Calculated properties

## HfNb3Ti2C6 (space group C2/m)
AM05 results
remark: doubtful: it includes the strain energy of another functional's geometry
heat of formation: -0.82 eV per atom

## Ba2IrO4 (space group I4/mmm)
SevenNet-l3i5 (machine-learned potential) results
heat of formation: -1.86 eV per atom

## HfGeSn4N8 (space group Pm)
PET-OMat-S (machine-learned potential) results
heat of formation: -0.07 eV per atom

## Tl3AsSe2S (space group Cm)
LAK results
heat of formation: -0.46 eV per atom